Calculated properties

| crystal | symmetry | case | method | remark | result |
|---|---|---|---|---|---|
| initially bare monoclinic ZrO2(-111), after replacing 6.8 O per nm² by S | - | 1.33 nm² cell | r2SCAN+rVV10 | from a provisional projection | mean ICOHP of the intact Zr–O back bonds before modification, for surface Zr bonded to 2 S of the added atoms -4.13 eV; final-state average ICOHP of the unbroken back bonds to O of surface Zr atoms having 2 added S neighbours -4.16 eV |
| wurtzite-structure GaN containing 8.33 at.% calcium and 8.33 at.% zirconium relative to total cations | - | stress-free, Ga40Ca4Zr4N48 SQS supercell, one configuration, monodomain | r2SCAN meta-GGA | not checked against measurements | piezoelectric tensor element e33 1.07 C m⁻²; piezoelectric tensor element e31 -0.44 C m⁻²; piezoelectric tensor element e15 -0.30 C m⁻²; piezoelectric stress constant e31,f of a clamped thin film -0.82 C m⁻² |
| CH2CHNH2 adsorbed on Ni/Si-terminated NiSi(010) (axes b < a < c) | - | - | optB88-vdW//rev-vdW-DF2 | the same calculation in rev-vdW-DF2 missed its lab check on binding energies | harmonic Gibbs free energy of adsorption at 10 Pa and 200 °C -0.85 eV; harmonic Gibbs free energy of adsorption at 10 Pa and 300 °C -0.55 eV; harmonic Gibbs free energy of adsorption at 10 Pa and 400 °C -0.25 eV |
| excess Ir atom in non-crystalline Si3N4 | - | net charge 0, mean of the cells | PBEsol on r2SCAN geometries | not checked against measurements; a learned potential made the glass; the guest binds to a flaw of the glass in some cells | Em for migration 10 Å away from the lowest-energy site 3.53 eV |
| β-phase Si3N4 (0001) surface functionalized with OH at 6.0 groups/nm² and NH at 6.0 groups/nm² | - | etch step (*N)2(*NH)Si(OH) + HF(g) → (*N)2(*NH)SiF + H2O(g) (HF replacing OH, with a neighbouring group of the surface as the proton's relay), 1.50 nm² supercell | HSE06-D3(BJ)//r2SCAN+rVV10 with a ωB97M-V cluster correction | r2SCAN+rVV10 missed its lab check on barriers; a higher saddle may lie on the way; the saddle covers only a later part of the step; the surface is metastable, as it has a lower form | Ea (from the adsorbed state) 1.89 eV; saddle-point energy relative to the separated-reactant asymptote 1.37 eV |
| wurtzite-structure Al0.67Sc0.33N containing 2.08 at.% magnesium and 2.08 at.% titanium relative to total cations | - | zero stress, single Al30Sc16TiMgN48 SQS, lowest-energy unconstrained switching path found, 48 f.u. reversed | r2SCAN+rVV10 | not checked against measurements | energy barrier to polarisation reversal, ΔEb 58.4 meV per formula unit |
| sapphire (aluminum oxide) | - | In_Al, +1 charge state, S = 1/2, symmetry close to C1 | HSE06 hybrid DFT | - | spin population summed over all Al atoms -0.02 electrons; spin population summed over all In atoms 0.00 electrons; spin population summed over all O atoms 1.02 electrons |
| substitutional F at the O site in a-InGaZnO with In:Ga:Zn = 2:2:1 | - | O site, originally CN = 3 with r(O–Ga) = 1.83, 1.87 Å and r(O–In) = 2.19 Å, EC − EF = 0, w.r.t. ½F2 and ½O2 | HSE06 hybrid DFT | a learned potential made the glass; not checked against measurements; one site in one model | E^f (q = +1) -0.61 eV; E^f (q = -1) 0.56 eV |
| H3O⁺-assisted cleavage of the Si–N bond of Si(NH2)3-NHSi(OH)3 (a Si3N4 model cluster) by HF in water | - | reactants plus 3 explicit H2O, preformed etchant complex conc. 1 M, associative mechanism | r2SCAN-D4/SMD//B3LYP-D4 | this method missed its lab check; probably overstates the barrier, as another protonated group would leave first; another path, with a much lower barrier, may be taken instead; ωB97M-V's Si-N barriers are far below those from measured etch rates | effective activation Gibbs energy at 25 °C (maximum rise above the lowest preceding minimum, reactants included) 61.8 kJ mol⁻¹; log10 k (Eyring, per bond, k in s⁻¹, 25 °C, 1 M preassociated etchant) 2.0 |
| NO(ads) on bare monoclinic-phase HfO2(-111) | - | intact molecule, surface coverage 0.76 nm^-2 | rev-vdW-DF2//r2SCAN+rVV10 | not checked against measurements | binding energy to the surface (negative if bound) -0.51 eV |
| near-interface oxygen vacancy in a-Al2O3/a-InGa3Zn2O8 | - | 0.3 Å into the amorphous InGa3Zn2O8 from interface 1, total charge 0, reaction: the O vacancy + H2 → 2 H on its cations | r2SCAN+rVV10 | one path at one site in one model; not checked against measurements | activation energy of the forward reaction 1.40 eV |
| Al7 B1 N8 | Cm | Sn_B, atomically ordered alloy | HSE06 hybrid DFT | the host's gap may be too narrow; this method missed its lab check | (−/+) defect level above the top of the valence band 3.76 eV; (−/+) defect level below the bottom of the conduction band 1.29 eV |
| neutral K atom interacting with a neutral Ba atom in vacuum | - | classical trajectories on the repulsive branch of the lowest potential curve found, at the stated c.m. energy | scalar-relativistic MP2 | not checked against measurements | momentum transfer cross-section σmt at a collision energy of 100 eV 5.26 Å²; momentum transfer cross-section σmt at a collision energy of 300 eV 3.03 Å²; momentum transfer cross-section σmt at a collision energy of 1000 eV 1.47 Å²; momentum transfer cross-section σmt at a collision energy of 3000 eV 0.725 Å² |
| amorphous Ta2O5 with 4.7 OH per nm² | - | reaction Ru(tmm)(CO)3 → Ru(tmm)(CO)2* + CO (Ru(tmm)(CO)3 = tricarbonyl(trimethylenemethane)ruthenium) at a full inhibitor layer of ethanol (bound by EtOH + OH* → C2H5O* + H2O; 4.7 per nm²), less one molecule per cell,, 1.27 nm² cell, gas at 10 Pa | transition-state theory on ωB97M-V//r2SCAN+rVV10 | not checked against measurements; a higher saddle may lie on the way; from a constrained structure, not a true saddle; one patch of a glass that a learned potential made; the constraint may raise the top; the slab has a lower form; with estimated vibrations | lg(k/s⁻¹) for the reaction starting from the adsorbed state, 250 °C -21.0 |
| dissociative electron attachment to gas-phase In(OAc)2 forming OAc⁻ and In(OAc) | - | - | r2SCAN-D4//ωB97X-D3(BJ) | not checked against measurements | 0 K thermochemical threshold energy -0.83 eV |
| Si (silicon) | Fd-3m | ordered alloy with Sn on 1 of 8 Si sites, cell formula Si7Sn, SG P-43m, charge 0, tensile axis [111], other σij = 0 | RPBE | not checked against measurements; earlier instabilities weren't tested | ideal tensile strength (first maximum of the true stress) 15.3 GPa; nominal tensile strain at the stress maximum 17.5 %; change in ideal tensile strength relative to the pure host -16.4 % |